| formula | theory | remark | n(1550 nm) |
|---|---|---|---|
| amorphous Ge–Se–S (32 at.% Ge, 63 at.% Se and 5 at.% S) | r2SCAN with HSE06's shift | a learned potential made the glass | 2.400 |
| amorphous Ge–Sb–Te (25 at.% Ge, 42 at.% Sb and 33 at.% Te) | r2SCAN with HSE06's shift | a learned potential made the glass | 5.561 |
| amorphous Ge–Te–Se–S (33 at.% Ge, 29 at.% Te, 7 at.% Se and 31 at.% S) | r2SCAN with HSE06's shift | a learned potential made the glass | 3.099 |
| amorphous In–Te–Se (15 at.% In, 8 at.% Te and 77 at.% Se) | r2SCAN with HSE06's shift | a learned potential made the glass | 3.088 |
| amorphous Sb–S (51 at.% Sb and 49 at.% S) | r2SCAN with HSE06's shift | a learned potential made the glass | 3.398 |
| amorphous As–Se (31 at.% As and 69 at.% Se) | r2SCAN with HSE06's shift | a learned potential made the glass | 2.814 |
| amorphous Ge–Te–Se (9 at.% Ge, 63 at.% Te and 28 at.% Se) | r2SCAN with HSE06's shift | a learned potential made the glass | 4.242 |
| amorphous Ge39Si24Te37 | r2SCAN with HSE06's shift | a learned potential made the glass | 4.257 |